Computed values

Compound	Symmetry	Case	Method	Remark	Result
bare Au(111)	-	ordered monolayer of the phosphonic acid C18H39O3P (R-PO(OH)2 → RPO3* + H2, R = octadecyl), 4.58 molecules per nm², 1 per cell	BEEF-vdW on rev-vdW-DF2 geometries	this kind of calculation missed its lab check; such changes were mostly too negative; without the herringbone reconstruction	ΔWF upon coating 0.28 eV
V_Si near the SiO2/Si0.5Ge0.5(001) interface (Si0.5Ge0.5 strain-relaxed)	-	0.8 Å into the Si0.5Ge0.5 from interface 2, at a site bonded to 1 Ge + 2 O + 1 Si	HSE06 hybrid DFT	one site in one model; this method missed its lab check	73Ge isotropic hyperfine interaction at the main spin-bearing atom, charge state +1 -133.1 MHz
HfOsGe	P-62m	-	HSE06 hybrid DFT	not checked against measurements; the lattice has imaginary phonons at 295 K in one or more functionals	product of bulk resistivity and electron mean free path for current along a, with constant mean free path 44.2 ×10⁻¹⁶ Ω m²; ρλ along the c axis at constant λ 7.36 ×10⁻¹⁶ Ω m²; ρλ averaged over directions at constant λ 16.6 ×10⁻¹⁶ Ω m²
Si(100)-(2×1), with one Cl on each dimer atom	-	etch step (*Si)2(*SiCl)Si• + Cl2(g) → (*Si)2(*SiCl)SiCl + Cl(g) (the dangling bond taking Cl from Cl2), 1.18 nm² cell	HSE06-D3(BJ)//r²SCAN+rVV10	this method missed its lab check on barriers; a higher saddle may lie on the way; its electronic state is in doubt; semilocal DFT tends to lower or remove radicals' barriers; without the halogen atom's spin-orbit coupling	E_TS (relative to separated reactants) 0.03 eV
lone Pt ad-atom on Mo(100)	-	-	RPBE	the same calculation in r2SCAN+rVV10 missed its lab check on metal adatoms	E_ad, free-atom reference (negative for exothermic adsorption) -5.917 eV
bare monoclinic-phase HfO2 (-111) substrate	-	Hf atom (bonded to 4 I, and to 2 O of the surface) of intact adsorbed HfI4, coverage 0.76 per nm²	r²SCAN ΔSCF on r²SCAN+rVV10 geometries	not checked against measurements; less sure for a transition metal in a compound	Hf 4f7/2 core-level shift with respect to Hf bound to 4 I atoms in gaseous HfI4 -1.42 eV; initial-state term of ΔE_B(Hf 4f7/2) relative to Hf attached to 4 I in HfI4 gas -0.59 eV; final-state term of ΔBE(Hf 4f7/2) vs. gas-phase HfI4 (reference Hf bonded to 4 I) -0.83 eV
bare Ge(100), with buckled dimers (p(2×2))	-	Cl atom (bonded to Ge of the surface) of the adsorbed product of the step TiCl4 → TiCl3* + Cl*, coverage 0.78 per nm²	PBEsol ΔSCF on r²SCAN+rVV10 geometries	its lab check passed, but had no case like this; the product may have lower forms	Cl 2p3/2 binding energy (referenced to the vacuum level of the adsorbate-free surface, calibrated to one measured line) 202.97 eV
a-InGaZnO (In:Ga:Zn = 1:3:6)	-	O atom (bonded to 1 Ga and 2 Zn; 3.61 Å from the defect) at interstitial H (charge -1; as a hydroxyl; nearest metals Zn at 2.4 Å, Ga at 2.4 Å, Ga at 2.6 Å, Ga at 2.8 Å and Zn at 3.1 Å)	r2SCAN meta-GGA	such values missed their lab check; a learned potential made the glass; metals trap two of the electrons, and in HSE06 such forms are almost never as stable as charge +1	oxygen-17 quadrupolar coupling C_Q 4.15 MHz; electric field gradient asymmetry parameter 0.83